wurtzite Al0.67Sc0.33N(0001) film sandwiched between two Mo(110) electrodes under short-circuit boundary conditions, 8 cation planes thick, ordered alloy with zigzag chains of the rarer cation, bcc Mo strained to fit the film, single domain, with Si in place of all the outermost cations at its top interface, polarized away from the top interface
functional: PBEsol with a finer k-mesh on r2SCAN+rVV10 geometries
remark: the same calculation in HSE06 missed its lab check; an interface reacted
electron barrier height for polarization directed away from the interface: 0.55 eV
electron Schottky barrier height with polarization pointing toward the interface: 1.08 eV
hole barrier Φh at the interface with negative bound polarization charge: 2.14 eV
Schottky barrier for holes ΦBp (P toward the contact): 1.61 eV

monoclinic IGZO (InGaZnO4) (#10), N_O–V_In, Ga and Zn ordered in rows, charge +1, spin 1/2, on the In site with 6 O at a mean 2.19 Å and the O site with 1 Ga and 3 In at a mean 2.15 Å, about C1 symmetry, nucleus: In with 6 O at 2.08 to 2.44 Å, 3.32 Å from the atom with the most spin
functional: DD-PBE0 on HSE06 geometries
remark: the isotropic part lacks core polarization
A_iso(¹¹⁵In): 87.2 MHz
anisotropic ¹¹⁵In hyperfine interaction constant b (A∥ = a + 2b): 5.79 MHz

SiH3N(CH3)2* on Mo3Si(110) (Si-terminated) with 16.3 O per nm² pre-adsorbed, 1.35 nm² of surface per periodic cell
functional: optB88-vdW//rev-vdW-DF2
remark: the same calculation in rev-vdW-DF2 missed its lab check on clean surfaces; the surface itself rearranges; the layer rearranges into a lower form than its reference; it may split as it lands; the search may have missed a lower arrangement of the layer; may include a further rebuilding of the surface
E_ads (negative if bound): -2.50 eV

rhombohedral lanthanum aluminate, point defect Fe_Al, spin-polarized, total moment 5 μB at charge state 0 and 4 μB at charge state -1
functional: HISS
remark: such values missed their lab check
emission FWHM at 0 K for electron capture in charge state 0: 0.56 eV
emission linewidth at 0 K for hole capture by the -1 charge state: 0.56 eV

gas-phase protolysis MoHCp2I + HI → MoCp2I2 + H2
functional: transition-state theory with Eckart tunneling on PBE0-D3(BJ)//ωB97X-D3(BJ)
remark: the same calculation in ωB97M-V missed its lab check on rates
log10 of the bimolecular rate constant in cm³/(molecule·s) at 100 °C (high-pressure limit): -26.7
log10 of the bimolecular rate constant in cm³/(molecule·s) at 200 °C (high-pressure limit): -23.8
log10 of the bimolecular rate constant in cm³/(molecule·s) at 300 °C (high-pressure limit): -21.8
log10 of the bimolecular rate constant in cm³/(molecule·s) at 400 °C (high-pressure limit): -20.5

In-Ga-Zn oxide (amorphous, 2:3:1 metal atomic ratio), Ga atom (neighbours O at 1.90, 1.91, 1.92, 1.98, 2.18 and 2.28 Å; nearest metal In at 2.93 Å; 2.86 Å from the defect) at interstitial H (charge +1; as a hydroxyl; nearest metals Ga at 2.4 Å, Ga at 2.5 Å, In at 2.7 Å, Ga at 2.9 Å and Ga at 3.0 Å)
functional: HSE06 ΔSCF on r2SCAN geometries
remark: not checked against measurements; a learned potential made the glass; without the cell's charged background, about 0.2 eV higher per unit of positive charge
ΔBE(Ga 2p) relative to the Ga mean in the defect-free film: 0.25 eV

reaction SiCl4* → SiCl3* + Cl* on Si-terminated PtSi(011) (axes b < a < c) precovered with 10.1 Pt per nm², 1.58 nm² of surface per periodic cell
functional: rev-vdW-DF2
remark: not checked against measurements; the surface itself rearranges; an adsorbed state may be short-lived
ΔE_rxn (species adsorbed separately): -1.82 eV

4H-silicon carbide, As_Si–S_C, most stable geometry for each charge state
functional: DD-r2SCAN
remark: the pair may not be bound; not checked against measurements
relaxation volume of the defect with charge +3, electron chemical potential at the VBM: 11.7 Å3
defect relaxation volume in charge state +3 at EF = E_CBM: 13.2 Å3
slope of defect formation energy vs. (001) biaxial tensile strain, charge state +3, Fermi level at VBM: -422 meV/%
lowest slope of formation energy vs. tensile strain among defect orientations, uniaxial stress along [100], charge +3, Fermi level at the valence band maximum: -170 meV/%
max ∂E_form/∂ε for [100] uniaxial stress, tension positive, maximum taken over orientations, charge state q = +3, εF = VBM: -167 meV/%

ferroelectric orthorhombic hafnium oxide, Ta_Hf–Zr_Hf, charge 0, spin 1/2, about C1 symmetry, nucleus: Ta with 7 O at 2.02 to 2.26 Å, part of the defect and with the most spin
functional: PBEsol on HSE06 geometries
remark: the electron may be partly the host's own
spin-up minus spin-down electron count in the atom's Voronoi cell: 0.580 electrons

Si-N cleavage reaction in the SiN_x wet etch by aqueous H2SO4 (model cluster SiF3-NHSiH3), 3 additional explicit water molecules, 1 M preassociated etchant, associative pathway
functional: LC-ωPBE-D3(BJ)/SMD//B3LYP-D4
remark: this method missed its lab check; counts from a minimum that may not be reached; rough, as its top isn't a saddle; ωB97M-V's Si-N barriers are far below those from measured etch rates
Gibbs energy of activation at 25 °C taken as the largest increase from the reactants or any preceding minimum on or off the reaction path: 62.0 kJ/mol
log10 of the Eyring rate constant per bond (s⁻¹) at 25 °C and 1 M preassociated etchant: 1.9

wurtzite gallium nitride, Al_Ga–V_N, spin-polarized, total moment 0 μB at charge state +3 and 1 μB at charge state +2
functional: r2SCAN
remark: one charge is never the lowest (negative U); the pair isn't bound at some charges
mass-weighted displacement ΔQ between charge states +3 and +2: 3.92 amu^½ Å
largest atomic displacement between the +3 and +2 charge states: 0.33 Å

RhCl3* dissociation to RhCl2* + Cl* on Zn/Rh(111) with 15.9 Zn atoms/nm², 1.01 nm² of surface per periodic cell
functional: rev-vdW-DF2
remark: this method missed its lab check on clean surfaces' barriers; no saddle, as the path falls straight to the products; a reactant or product has no intact minimum
peak energy of the proposed reaction pathway with respect to the gaseous reactant: -1.75 eV

splitting of surface-bound Si3H8 into surface-bound SiH3SiHSiH3 and H on the Co/Si-terminated (100) face of CoSi already carrying 8.5 adsorbed chlorine atoms per square nanometer, 1.17 nm² of surface per periodic cell
functional: r2SCAN+rVV10//rev-vdW-DF2
remark: the same calculation in rev-vdW-DF2 missed its lab check on clean surfaces' barriers; the surface itself rearranges; it may split as it lands; the layer rearranges into a higher form than its reference, and a lower one may exist; the barrier may be too low, as DFT didn't follow the whole path; the slab's lower magnetic state isn't used
intrinsic activation energy of the surface step, from the adsorbed reactant: 1.28 eV

amorphous In3GaZn2O8 with an amorphous Al2O3 overlayer, O vacancy (charge 0; 1.1 Å into the amorphous In3GaZn2O8 from the interface; nearest its centre are Ga at 1.8 Å, In at 1.9 Å and O at 2.7 Å) in a stack
functional: PBEsol on HSE06 geometries
remark: atoms' shifts narrowly missed their lab check; one small model of the interface; includes a wider rearrangement of the stack; atoms move off their sites
defect-induced initial-state Al 2p core-level shift for one atom 2.9 Å from the defect center: -0.03 eV
defect-induced initial-state O 1s core-level shift for one atom 3.0 Å from the defect center: -0.27 eV
defect-induced initial-state O 1s core-level shift for one atom 3.1 Å from the defect center: -0.49 eV
defect-induced initial-state O 1s core-level shift for one atom 3.2 Å from the defect center: -0.80 eV
defect-induced initial-state O 1s core-level shift for one atom 3.3 Å from the defect center: -0.59 eV
defect-induced initial-state Al 2p core-level shift for one atom 3.3 Å from the defect center: -0.28 eV

In-Ga-Zn oxide (amorphous, 1:4:1 metal atomic ratio), O atom (neighbours Ga at 1.85 Å (which has 4 O), Ga at 1.88 Å (4 O), Ga at 1.89 Å (5 O); 3.83 Å from the defect) at an O vacancy (charge +2; the missing O was bonded to 1 In and 2 Ga; nearest metals Ga at 2.1 Å, In at 2.1 Å, Ga at 2.6 Å, Ga at 3.0 Å and In at 3.5 Å), spectrum broadened by 1 eV, photon energies calibrated using the experimental ZnO peak
functional: r2SCAN with half a core hole
remark: not checked against measurements; a learned potential made the glass
O K-edge absorption cross section at the 1st of 3 peaks: 1.20 Mb
σ_peak (O K-edge, 2nd of 3 peaks): 1.14 Mb
σ_abs at the 3rd of 3 O K-edge peaks: 0.69 Mb

an O vacancy near the interface of amorphous La2O3 on amorphous HfO2, 1.2 Å into the amorphous La2O3 from interface 1, at a site bonded to 1 Hf + 3 La
functional: HISS
remark: one site in one model; shallow levels aren't counted; includes a wider rearrangement of the stack; a lower structure may be missing
energetically favored charge state with the Fermi level at the top of the valence band of amorphous La2O3: 2 e
stable charge q with the Fermi energy at the amorphous La2O3 conduction-band edge: -2 e

w-aluminum nitride, S_N–Si_Al, charge +1, spin 1/2, about Cs symmetry, nucleus: Al with 4 N at 1.89 to 1.93 Å, 3.28 Å from the atom with the most spin
functional: DD-PBE0 on HSE06 geometries
remark: the sign means little, as η is near 1
quadrupole coupling constant CQ(²⁷Al): -1.92 MHz

wurtzite ZnO (P63mc), Cu on Zn's site next to a vacancy of O, charge 0, spin 1/2, about Cs symmetry
functional: r2SCAN on HSE06 geometries
remark: this charge is never the stable one
spin population summed over all Cu atoms: 0.62 electrons
spin population summed over all O atoms: 0.32 electrons
spin population summed over all Zn atoms: 0.05 electrons

c-silicon, point defect Te_Si, uncharged
functional: PBEsol (partly with r2SCAN force constants) + T-matrix
remark: not checked against measurements; rough, as its electronic state depends on the k-points; sensitive to a small gap between the defect's levels
lowest resonant phonon-scattering frequency, sharp or broad, from the scattering phase shifts: 2.0 THz

β-Si3N4 (P63/m), Ir on Si's site, charge 0, spin 1/2, about Cs symmetry, nucleus: N with 2 Si at 1.69 to 1.71 Å and 1 Ir at 1.97 Å, 1.97 Å from the atom with the most spin, mean of 2 alike
functional: DD-PBE0 on HSE06 geometries
¹⁴N isotropic hyperfine coupling constant: 4.72 MHz
axial part b of the ¹⁴N hyperfine interaction (A∥ = a_iso + 2b): 5.10 MHz
e²Qq/h (¹⁴N): -2.72 MHz
spin-up minus spin-down electron count in the atom's Voronoi cell: 0.093 electrons

SiO2 on the polar faces of GaN, O atom (bonded to 3 Ga at 1.91 to 1.95 Å; 0.3 Å from the defect's centre; 1.4 Å into the GaN from the interface at the Ga face (0001) of GaN) at an N vacancy (charge -1; 1.3 Å into the GaN from the interface at the Ga face (0001) of GaN) in a stack
functional: PBEsol ΔSCF on HSE06 geometries
remark: atoms' shifts narrowly missed their lab check; one small model of the interface; atoms move off their sites
O 1s binding energy shift with respect to the same atom without the defect: 0.43 eV
initial-state contribution to the O 1s core-level shift relative to the same atom without the defect: 1.45 eV
final-state term of ΔEB(O 1s) relative to the same atom in the defect-free model: -1.02 eV

the reaction Ni(tmeda)Cl2* → NiCl2* + tmeda* on Al/Ni-terminated NiAl(110) precovered with 5.5 C2H5 per nm², 1.64 nm² cell, tmeda: tetramethylethylenediamine
functional: rev-vdW-DF2
remark: this method missed its lab check on clean surfaces' barriers; the layer has a lower arrangement that the search missed; the search may have missed a lower arrangement of the layer; any barrier to entering the layer is left out; DFT didn't follow the whole path
apparent activation barrier, referenced to the gas-phase reactant: -0.27 eV

iodine transfer from cyclo[CH(SiI2)CHCHCHCH]* to the mixed Mo–Si-terminated tetragonal MoSi2(110) surface, giving cyclo[CH(SiI)CHCHCHCH]* + I*
functional: rev-vdW-DF2
remark: not checked against measurements
ΔE_rxn (species adsorbed separately): -0.24 eV

hydroxylated (-111) surface of monoclinic ZrO2 with 4.5 bridging OH groups per nm², surface O atom (bonded to H and Zr, and to Si of the adsorbate; 0.6 Å above the adsorbate-free surface's top heavy atom) beside intact adsorbed SiH4, coverage 0.75 × 10¹⁴ cm⁻²
functional: r2SCAN on r2SCAN+rVV10 geometries
remark: a bond of the surface opens
atoms-in-molecules (AIM) charge on O in the ground state: -1.40 e
O Bader charge (core-hole state, incl. hole charge): -0.90 e